DFT results

LiCuSbO4 in Imma was studied in r2SCAN shifted to the HSE06 gap, where its refractive index at 589 nm for light polarized along a equals 1.94, its refractive index n along [010] at λ = 589 nm equals 1.97 and its index of refraction along c at a wavelength of 589 nm equals 1.89.
LiMnBO3 in P-6 was studied in r2SCAN+U shifted to the HSE06 gap, where its RI at 589 nm (polarization ⊥ c) equals 1.74 and its index of refraction along c at a wavelength of 589 nm equals 1.71.
Tl4CePm3S8 in R-3m was studied in r2SCAN+rVV10 shifted to the HSE06 gap, where its RI at 589 nm (polarization ⊥ c) equals 2.52 and its index of refraction along c at a wavelength of 589 nm equals 2.54.
RbNaPtF6 in P312 was studied in r2SCAN shifted to the HSE06 gap with spin–orbit coupling, where its RI at 589 nm (polarization ⊥ c) equals 1.48 and its index of refraction along c at a wavelength of 589 nm equals 1.47.
Within r2SCAN shifted to the HSE06 gap, Er3GaS6 in Cmc2_1 is found to have a refractive index at 589 nm for light polarized along a of 2.56, a refractive index n along [010] at λ = 589 nm of 2.51 and an index of refraction along c at a wavelength of 589 nm of 2.57.
Within r2SCAN shifted to the HSE06 gap with spin–orbit coupling, NaPbScCl6 in P-31c is found to have a RI at 589 nm (polarization ⊥ c) of 1.94 and an index of refraction along c at a wavelength of 589 nm of 1.85.
FrK2H3 in P-3m1 was studied in r2SCAN+rVV10 shifted to the HSE06 gap, where its RI at 589 nm (polarization ⊥ c) equals 1.75 and its index of refraction along c at a wavelength of 589 nm equals 1.76.
Within r2SCAN+rVV10 shifted to the HSE06 gap, CsKCl6 in P2/m is found to have a n(589 nm) at 47° from c of 1.62, a refractive index for 589 nm light polarised at an angle of 38° to the b-axis of 1.62 and a 589 nm refractive index along an indicatrix axis inclined at 43° to a of 2.74.
Within r2SCAN+rVV10 shifted to the HSE06 gap, Sr5P3F in P63/mcm is found to have a RI at 589 nm (polarization ⊥ c) of 3.05 and an index of refraction along c at a wavelength of 589 nm of 3.07.
Within r2SCAN+U+rVV10 shifted to the HSE06 gap, BaCrCl4 in C2/m is found to have a 589 nm refractive index along an indicatrix axis inclined at 30° to a of 1.68, a refractive index n along [010] at λ = 589 nm of 1.75 and a n(589 nm) at 47° from c of 1.77.
Within r2SCAN shifted to the HSE06 gap, Ba2ZnMoN4 in Pmmn is found to have a refractive index at 589 nm for light polarized along a of 2.61, a refractive index n along [010] at λ = 589 nm of 2.89 and an index of refraction along c at a wavelength of 589 nm of 2.54.
Within r2SCAN+rVV10 shifted to the HSE06 gap, TlAg2IrCl6 in R-3 is found to have a RI at 589 nm (polarization ⊥ c) of 2.09 and an index of refraction along c at a wavelength of 589 nm of 2.10.
Within r2SCAN shifted to the HSE06 gap, InAsO4 in Cmcm is found to have a refractive index at 589 nm for light polarized along a of 1.81, a refractive index n along [010] at λ = 589 nm of 1.83 and an index of refraction along c at a wavelength of 589 nm of 1.87.
K2Ag2PbF6 in C2/m was studied in r2SCAN shifted to the HSE06 gap, where its refractive index n along [010] at λ = 589 nm equals 1.66, its n(589 nm) at 31° from c equals 1.68 and its 589 nm refractive index along an indicatrix axis inclined at 57° to a equals 1.69.
Within r2SCAN+U shifted to the HSE06 gap, tavorite LiV(PO4)F is found to have a n(589 nm) at 10° from c of 1.65, a 589 nm refractive index along an indicatrix axis inclined at 38° to a of 1.75 and a refractive index for 589 nm light polarised at an angle of 42° to the b-axis of 1.76.
Within r2SCAN+rVV10 shifted to the HSE06 gap, RbAuBrCl2 in C2/m is found to have an index of refraction along c at a wavelength of 589 nm of 1.92, a refractive index n along [010] at λ = 589 nm of 2.25 and a RI (589 nm, ⊥ bc plane) of 2.08.
Within r2SCAN shifted to the HSE06 gap with spin–orbit coupling, Fr3KF4 in Cmmm is found to have a refractive index at 589 nm for light polarized along a of 1.57, a refractive index n along [010] at λ = 589 nm of 1.58 and an index of refraction along c at a wavelength of 589 nm of 1.58.
Cs2MnRhS4 in C2/c was studied in r2SCAN+rVV10 shifted to the HSE06 gap, where its n(589 nm) at 11° from c equals 1.67, its 589 nm refractive index along an indicatrix axis inclined at 38° to a equals 1.89 and its refractive index for 589 nm light polarised at an angle of 7° to the b-axis equals 2.78.
KBr2Cl in Cm was studied in r2SCAN+rVV10 shifted to the HSE06 gap, where its n(589 nm) at 45° from c equals 1.61, its refractive index n along [010] at λ = 589 nm equals 1.64 and its 589 nm refractive index along an indicatrix axis inclined at 37° to a equals 2.84.
Within r2SCAN+rVV10 shifted to the HSE06 gap, C13H19NO4S in P2_1 is found to have a refractive index n along [010] at λ = 589 nm of 1.64, a n(589 nm) at 18° from c of 1.64 and a 589 nm refractive index along an indicatrix axis inclined at 26° to a of 1.67.
Within r2SCAN shifted to the HSE06 gap, CaRh2P2 in P3221 is found to have a RI at 589 nm (polarization ⊥ c) of 4.42 and an index of refraction along c at a wavelength of 589 nm of 2.85.
Mg2CrBr6 in C2/m was studied in r2SCAN+U+rVV10 shifted to the HSE06 gap, where its n(589 nm) at 24° from c equals 1.84, its refractive index n along [010] at λ = 589 nm equals 1.89 and its 589 nm refractive index along an indicatrix axis inclined at 38° to a equals 1.90.
Within r2SCAN shifted to the HSE06 gap with spin–orbit coupling, FrK2I3 in P-3m1 is found to have a RI at 589 nm (polarization ⊥ c) of 1.77 and an index of refraction along c at a wavelength of 589 nm of 1.78.
Mg4TiN4 in P-1 was studied in r2SCAN shifted to the HSE06 gap, where its 589 nm refractive index along an indicatrix axis inclined at 38° to a equals 2.38, its refractive index for 589 nm light polarised at an angle of 22° to the b-axis equals 2.39 and its n(589 nm) at 40° from c equals 2.48.